Computed values

LAK run on SnNiAg₂ in P3m1 finished: density of electronic states g(E) within roughly 0.2 eV on either side of the Fermi level = 0.337 states/eV per atom
optB88-vdW run on bcc metallic silver finished: density of electronic states g(E) within roughly 0.2 eV on either side of the Fermi level = 0.281 states/eV per atom, Fermi velocity averaged over the Fermi surface = 13.91 10⁵ m/s
r²SCAN run on Al₂CuCoRu₂Ti₂ in P4̄m2 finished: density of electronic states g(E) within roughly 0.2 eV on either side of the Fermi level = 0.460 states/eV per atom, Voigt–Reuss–Hill shear modulus = 98.51 GPa, E_VRH = 253.8 GPa, elastic stiffness constant C11 = 342.5 GPa, elastic stiffness constant C12 = 108.7 GPa, elastic stiffness constant C13 = 150.5 GPa
r²SCAN run on Co₃Ti in Fm3̄m finished: density of electronic states g(E) within roughly 0.2 eV on either side of the Fermi level = 1.108 states/eV per atom, Fermi velocity averaged over the Fermi surface = 2.442 10⁵ m/s, DOS spin polarization near E_F = -41.59 %, highest spin magnetic moment among all atomic sites = 1.972 Bohr magnetons
r2SCAN+D3(BJ) run on VNbSe₄ in Pm, on the lattice of NbMoSe4 finished: density of electronic states g(E) within roughly 0.2 eV on either side of the Fermi level = 0.199 states/eV per atom, DOS spin polarization near E_F = -67.94 %, Voigt–Reuss–Hill shear modulus = 28.85 GPa, E_VRH = 72.23 GPa, highest spin magnetic moment among all atomic sites = 1.390 Bohr magnetons, Poisson's ratio ν_H in the Hill approximation = 0.252
DFT-LDA run on Co₅Cu in Cmmm finished: density of electronic states g(E) within roughly 0.2 eV on either side of the Fermi level = 1.118 states/eV per atom, DOS spin polarization near E_F = -70.35 %, highest spin magnetic moment among all atomic sites = 1.619 Bohr magnetons
r²SCAN run on Al₄Ir₂Co in C2/m finished: density of electronic states g(E) within roughly 0.2 eV on either side of the Fermi level = 0.504 states/eV per atom
OFR2 run on Hf5MoCu2 in I4/mmm finished: density of electronic states g(E) within roughly 0.2 eV on either side of the Fermi level = 1.048 states/eV per atom
HSE run on W2B in I4/mcm, +3.6% shear strain between [001] and [100] finished: density of electronic states g(E) within roughly 0.2 eV on either side of the Fermi level = 0.413 states/eV per atom, energy difference ΔE with respect to the unstrained lattice = 7.629 meV/atom, shear stress σ_s = 6.005 GPa
r2SCAN+rVV10 run on A15 CoV₃, -1% biaxial strain in the (110) plane finished: density of electronic states g(E) within roughly 0.2 eV on either side of the Fermi level = 0.635 states/eV per atom, energy difference ΔE with respect to the unstrained lattice = 3.277 meV/atom, ⟨σ_∥⟩ (tension positive) = -4.363 GPa
TASK run on B20 AlPt in P2₁3, -0.8% uniaxial strain along [001] finished: density of electronic states g(E) within roughly 0.2 eV on either side of the Fermi level = 0.165 states/eV per atom
optB86b-vdW run on Cr3Sn in Pm-3n finished: density of electronic states g(E) within roughly 0.2 eV on either side of the Fermi level = 0.993 states/eV per atom
HSE run on Ga₂PdPtZr₂ in P6̄m2 finished: density of electronic states g(E) within roughly 0.2 eV on either side of the Fermi level = 0.463 states/eV per atom
mBEEF run on AuSbTe₂ in Amm2 finished: density of electronic states g(E) within roughly 0.2 eV on either side of the Fermi level = 0.380 states/eV per atom, Fermi velocity averaged over the Fermi surface = 9.412 10⁵ m/s
PBEsol+SOC run on AlFe₆Ge in P6̄m2, spins ferromagnetic finished: density of electronic states g(E) within roughly 0.2 eV on either side of the Fermi level = 0.716 states/eV per atom, highest spin magnetic moment among all atomic sites = 2.100 Bohr magnetons, magnitude of the largest atomic orbital magnetic moment = 0.056 Bohr magnetons
HSE run on YB₂C in Pmma, on the lattice of UB2C finished: density of electronic states g(E) within roughly 0.2 eV on either side of the Fermi level = 0.186 states/eV per atom
MS-PBEl run on TaCs₂Br₆ in P3̄m1 finished: density of electronic states g(E) within roughly 0.2 eV on either side of the Fermi level = 1.393 states/eV per atom
r²SCAN run on AlGaBr6 in Fm-3m finished: density of electronic states g(E) within roughly 0.2 eV on either side of the Fermi level = 0.395 states/eV per atom
MS-PBEl run on AlNb₂C MAX phase, +1.2% uniaxial strain along [11-20] finished: density of electronic states g(E) within roughly 0.2 eV on either side of the Fermi level = 0.386 states/eV per atom
GGA-PBEsol run on CuRh₈ in I4/mmm, +4.5% shear strain between [001] and [100] finished: density of electronic states g(E) within roughly 0.2 eV on either side of the Fermi level = 1.665 states/eV per atom, energy difference ΔE with respect to the unstrained lattice = 13.92 meV/atom, shear stress σ_s = 7.333 GPa
r²SCAN run on Al₆CoWTa in P2 finished: density of electronic states g(E) within roughly 0.2 eV on either side of the Fermi level = 0.441 states/eV per atom
WC run on Ag₃AuCa in I4mm, on the lattice of CaAuCd3 finished: density of electronic states g(E) within roughly 0.2 eV on either side of the Fermi level = 0.411 states/eV per atom
r²SCAN run on Al₂MnV₃C₂ in P3m1 finished: density of electronic states g(E) within roughly 0.2 eV on either side of the Fermi level = 0.427 states/eV per atom, DOS spin polarization near E_F = -22.89 %, highest spin magnetic moment among all atomic sites = 2.396 Bohr magnetons
DFT-LDA run on NiAuSn4 in P4/mmm finished: density of electronic states g(E) within roughly 0.2 eV on either side of the Fermi level = 0.441 states/eV per atom
PBEsol+SOC run on Fe₃UB₂ in P6/mmm finished: density of electronic states g(E) within roughly 0.2 eV on either side of the Fermi level = 0.675 states/eV per atom
r²SCAN run on Fe₂CoMgB in P4/mmm finished: density of electronic states g(E) within roughly 0.2 eV on either side of the Fermi level = 0.922 states/eV per atom, DOS spin polarization near E_F = -62.13 %, highest spin magnetic moment among all atomic sites = 2.490 Bohr magnetons
r2SCAN+rVV10 run on GaAu₂CoSc₄ in R3̄m finished: density of electronic states g(E) within roughly 0.2 eV on either side of the Fermi level = 0.604 states/eV per atom
GGA-PBEsol run on Ga₄AgNiPt₂ in Pm finished: density of electronic states g(E) within roughly 0.2 eV on either side of the Fermi level = 0.328 states/eV per atom
GGA-PBEsol run on MoWSb3 in Cm finished: density of electronic states g(E) within roughly 0.2 eV on either side of the Fermi level = 0.462 states/eV per atom
GGA-PBEsol run on SnSc₂BaO₆ in P4/mmm, on the lattice of BaAl2SnO6 finished: density of electronic states g(E) within roughly 0.2 eV on either side of the Fermi level = 0.379 states/eV per atom
WC run on Ru₃Hf₅ in P4/mmm finished: density of electronic states g(E) within roughly 0.2 eV on either side of the Fermi level = 0.703 states/eV per atom
HSEsol run on La2Sc2In2O in I4/mmm (remark: doubtful: the average over energy may be far from the value at the Fermi level itself, and can even change the other way) finished: density of electronic states g(E) within roughly 0.2 eV on either side of the Fermi level = 0.239 states/eV per atom